Simulation summary

When an unsupported ultrathin film of rutile-phase TiO2 (P42/mnm) consisting of 6 cation planes parallel to (110) (Ga-doped on Ti sites in a 2×1 cell, 2 Ga and 1 O vacancy per 38 Å² cell, bare, dopants in the middle layers) is calculated with r²SCAN+rVV10 (remark: not checked against measurements), the mean change on doping in the bond vectors of cation layer 1, counted from the surface, mean of both faces is 0.02 Å, the mean change on doping in the bond vectors of cation layer 2, counted from the surface, mean of both faces is 0.04 Å and the mean change on doping in the bond vectors of cation layer 3, counted from the surface, mean of both faces is 0.29 Å.